CrRh2 [Cmcm] | LDA | N(E) within ~0.2 eV of E<sub>F</sub>: 0.842 states/eV per atom
ScNi7 [P-6m2], neutral Ni vacancy (site 2 of 3), 24-atom cell, Sc-rich | PET-OMat-S (machine-learned potential) | E<sub>form</sub>: 0.96 eV
Cd<sub>4</sub>HgSeTe<sub>4</sub> [Cm, monoclinic], (010)-oriented surface, slab thickness = 6.8 Å | HISS | E<sub>vac</sub> − E<sub>VBM</sub>: 5.96 eV
SrInClBr<sub>2</sub> [P2<sub>1</sub>/m, monoclinic] | HSE06 (remark: doubtful) | harmonic average of the effective mass of holes over crystal directions: 4.695 m_e
Li<sub>2</sub>BaCaP<sub>2</sub> [P-3m1, trigonal] | HSE06 | electron effective mass: 0.47 m_e
Ta<sub>7</sub>W<sub>5</sub> [Cmmm, orthorhombic], Ta<sub>W</sub><sup>0</sup> defect (next to 8 Ta), 24-atom supercell | HSE06 | N(E) within ~0.4 eV of E<sub>F</sub>: 0.722 states/eV per atom
Sr3Al3Ge2SbO14 [P321], Sc substituting for Sr, 1 in 6 | PBEsol | net spin magnetisation per cell: 0.998 μ_B | highest spin magnetic moment among all atomic sites: 0.171 μ_B
Mn2Co4PdPtNi8 [I-42m] | PET-OMat-S (machine-learned potential) | V/N: 11.6 Å^3/atom
ScZrN<sub>2</sub> [P4/mmm, tetragonal] | r2SCAN+SOC | N(E) within ~0.4 eV of E<sub>F</sub>: 0.218 states/eV per atom
orthorhombic ruthenium diboride, substitutional vanadium impurity at the Ru site, 1-in-8 replacement | rev-vdW-DF2 | N(E) within ~0.4 eV of E<sub>F</sub>: 0.208 states/eV per atom
CsAgPbF<sub>6</sub> [P312, trigonal] | SevenNet-0 (machine-learned potential) | formation energy from the elements: -1.98 eV/atom
Sr<sub>10</sub>Si<sub>10</sub>O [C2/m, monoclinic] | PBEsol | N(E) within ~0.4 eV of E<sub>F</sub>: 0.326 states/eV per atom